## cubic mercuric fluoride, P = 3 GPa
TPSS results
conduction-band effective mass: 0.30 m₀

## cubic Ca3NSb in #221, -2% (111) biaxial strain
DFT (r2SCAN) results
conduction-band effective mass: 0.20 m₀

## rock-salt barium sulfide, -1% (001) biaxial strain
DFT (r2SCAN) results
remark: doubtful
conduction-band effective mass: 0.44 m₀

## rock-salt strontium sulfide, +1.2% (001) biaxial strain
GLLB-SC results
remark: doubtful
conduction-band effective mass: 0.45 m₀